Calculated properties

RPBE predicts that the (001) surface of SrRh2Ge2 [I4/mmm] has a *CO adsorption energy ΔE from RPBE of -0.525 eV.

r2SCANh predicts that ilmenite-type MnSnO3 [R-3] has a calculated energy band gap of 2.14 eV.

derived from HSE06, and from the study of doping limits (r2SCAN, against HSE06's band edges) gives zincblende GaAs [F-43m] an energy difference between the n-type and p-type doping limits of 2.60 eV.

r²SCAN gives the (112) surface of GaAlP2 [P-4m2] a surface formation energy of 0.98 J m-2.